1. amorphous Ga-Zn-O with Ga:Zn = 1:2, O atom (bonded to 1 Ga and 2 Zn; 2.67 Å from the defect) at an O vacancy (charge +2; the missing O was bonded to 1 Ga and 2 Zn; nearest metals Zn at 2.3 Å, Zn at 2.6 Å, Ga at 2.9 Å, Zn at 3.1 Å and Zn at 3.1 Å): HSE06 on r²SCAN geometries (remark: such values missed their lab check; a learned potential made the glass) ¹⁷O NMR quadrupolar coupling parameter C_Q -4.65 MHz
2. polar orthorhombic (Pca21) Hf0.5Zr0.5O2 with Sr on 6.25% of the cation sites and W on 6.25% of the cation sites, stress-free, one quasi-random Hf14Zr14Sr2W2O64 cell: GGA-PBEsol (remark: not checked against measurements) B_VRH 191 GPa, G_H 95 GPa
3. GaN, layered hexagonal, buckling suppressed by constraint, cation-site dopants Ca (25%) and Sn (25%), zero pressure, one Ga24Ca12Sn12N48 SQS: r²SCAN+rVV10 N effective coordination number 3.7, average bond length of N 2.075 Å
4. amorphous Ga-Zn-O with Ga:Zn = 2:1, O atom (bonded to 2 Ga and 1 Zn; 2.72 Å from the defect) at interstitial H (charge +1; as a hydroxyl; nearest metals Ga at 2.5 Å, Ga at 2.6 Å, Ga at 2.7 Å, Zn at 2.9 Å and Ga at 2.9 Å): r²SCAN (remark: not checked against measurements; a learned potential made the glass; includes a lasting rearrangement of the glass; without the cell's charged background, about 0.2 eV higher per unit of positive charge; with the core hole its sign may differ) initial-state O 1s core-level shift (CLS) from the mean O binding energy in the defect-free film 0.01 eV, initial-state chemical shift of the O 1s XPS binding energy from the same atom's defect-free value 0.11 eV
5. α-cristobalite SiO2(101) with 4.9 single silanols per nm², band of the C-C stretch of CH3 bonded to C (mixed with the rock of CH3 bonded to C; the lower in wavenumber of 2 such; 4 modes per cell) at the reacting site after the step O-H* + Hf(NEt2)4 → O-Hf(NEt2)3* + HNEt2, 1.6 nm² cell: rev-vdW-DF2 (remark: such values missed their lab check in r2SCAN+rVV10; the product may have lower forms) mean harmonic wavenumber weighted by IR intensity 891 1/cm
6. clean TiN(100) slab, Al atom (in C4H10AlO; bonded to O and C, and to 2 N and 2 Ti of the surface) of the adsorbed product of the step AlMe2(OiPr) → AlMe(OiPr)* + Me*, surface coverage 0.86 nm⁻²: RPBE ΔSCF on r²SCAN+rVV10 geometries (remark: its lab check passed, but had no case like this; the program warned about the relaxation's electronic state; its calibration, in a metal, may not carry over; the product may have lower forms) binding energy of the Al 2p3/2 photoemission line (zero at the Fermi level, calibrated using one measured line) 74.06 eV
7. wurtzite ZnO in P63mc, Li on Zn's site next to interstitial Li, in its lowest form at each charge: DD-r²SCAN (remark: not checked against measurements) defect relaxation volume for q = 0 2.1 Å³, formation energy sensitivity to equibiaxial tensile strain in the (001) plane for the defect with charge 0, ∂E_form/∂ε -20 meV/%, lowest slope of formation energy vs. tensile strain among defect orientations, uniaxial stress along [100], charge 0 -11 meV/%, highest slope of formation energy vs. tensile strain among defect orientations, uniaxial stress along [100], charge 0 6 meV/%
8. O_i point defect near the interface of a-HfO2 on a-Al2O3, 3.2 Å inside amorphous HfO2 from interface 2, 1×Al + 1×Hf + 1×O bonding in charge state +2, 1×Al + 2×Hf in charge state -2: HSE (remark: one site in one model; its depth differs with its charge; this method missed its lab check) effective correlation energy U_eff at charge state -1 -1.06 eV